Calculated properties

| crystal | space group | theory | calculated smallest valence-to-conduction band gap at the same k-point [eV] |
|---|---|---|---|
| ordered Ga0.5Al1.5BN3 | P31m, #157 | PBEsol+D3(BJ) | 3.884 |